Crystal & Space group & experiment & Functional & Remark & Result \\
\hline
Ca8Mn5Ti3O24 & P4/mmm & - & HSE & - & calculated bandgap 1.84 eV \\
KIn$_2$F$_8$ & C2/m, no. 12 & - & r²SCAN & - & μ$_{0M}$ 0.081 T \\
KSr$_2$AcSe$_4$ & P2/m, no. 10 & - & r2SCAN+rVV10 shifted to the HSE06 gap & - & refractive index n (λ → ∞) 2.21; high-frequency dielectric constant ε$_∞$ 4.88; n(589 nm) 2.33; optical birefringence (λ → ∞) 0.058; birefringence Δn at 589 nm 0.074; photon energy hν at the 1 per micron onset of direct absorption 3.25 eV \\
SrLa$_2$YRu & P4/mmm, no. 123 & - & r²SCAN & - & V$_{zz}$(Sr) 0.87 ×10²¹ V/m²; EFG asymmetry parameter η at the Sr site 0.00; magnitude of the Sr quadrupole coupling constant 6.38 MHz; frequency of the uppermost Sr NQR line 1.06 MHz; V$_{zz}$(La) -2.45 ×10²¹ V/m²; EFG asymmetry parameter η at the La site 0.43 \\
Eu(NH$_3$)$_2$Cl$_2$ & C2/m, no. 12 & - & r2SCAN+rVV10 shifted to the HSE06 gap & - & refractive index n (λ → ∞) 1.57; high-frequency dielectric constant ε$_∞$ 2.47; n(589 nm) 1.60; optical birefringence (λ → ∞) 0.080; birefringence Δn at 589 nm 0.101; Abbe's number 23 \\
TlTaTeO6 & P312 & - & r²SCAN & - & ⟨V$_{Bader}$⟩(Tl) 31.8 Å3; ⟨V$_{Bader}$⟩(Ta) 9.3 Å3; ⟨V$_{Bader}$⟩(Te) 8.7 Å3; ⟨V$_{Bader}$⟩(O) 16.2 Å3 \\
AsAtO$_5$ & Cc, no. 9 & - & r²SCAN & - & E_above_hull 0.0 meV atom⁻¹; mass density 5.57 g/cm3; SOC-corrected formation energy -0.689 eV per atom \\
MnNi6Ir & P4/mmm & - & r²SCAN & - & ρ × λ (worst axis) 9.16 ×10⁻¹⁶ Ω m²; transport spin polarization P$_t$ 63 % \\
MnCuSb$_2$ & Amm2, no. 38 & - & r²SCAN & - & number of 5p electrons per antimony atom in filled states 3.6; centroid of the occupied Sb 5p PDOS (E$_F$ = 0) -3.49 eV \\
B20 iron monogermanide & P2$_1$3, no. 198 & FeGe (CoSn type (B35), P6/mmm): Curie-Weiss temperature = 220 K & r²SCAN & With all its spins parallel, the crystal lies 16 meV per spin above this order in r2SCAN, which is far more than in the model. So its spins don't follow the model, and none of these values can be relied on & Curie-Weiss temperature θ$_{CW}$ 450 K \\
BaLa$_3$Se$_4$ & P6$_3$/mmc, no. 194 & - & r2SCAN+rVV10 & - & ΔE$_f$ -2.28 eV per atom \\
Ti$_3$Mn$_2$Cu & P4/mmm, no. 123 & - & r²SCAN & - & V/N 14.4 Å³/atom \\
Sr$_2$ScRhO$_6$ & Fm$\bar{3}$m, no. 225 & - & r²SCAN & - & shear modulus G 90.3 GPa; E 229 GPa; Poisson's ratio σ 0.27; mass density 5.50 g/cm3; bulk modulus B 165 GPa; A^U 0.21 \\
BaYCuSe$_3$ & Cmcm, no. 63 & - & r2SCAN+rVV10 & - & ΔE$_f$ -1.86 eV per atom \\
Mg$_4$Pd$_2$Zn & P4/mmm, no. 123 & - & r²SCAN & - & ΔE$_f$ -0.40 eV per atom \\
Rh$_2$CrGa & P4/mmm, no. 123 & - & r²SCAN & - & Rh 4d PDOS at E$_F$ (states/eV/Rh atom) 0.65; Cr 3d PDOS at E$_F$ (states/eV/Cr atom) 0.73; Ga 4s PDOS at E$_F$ (states/eV/Ga atom) 0.016; Ga 4p PDOS at E$_F$ (states/eV/Ga atom) 0.059 \\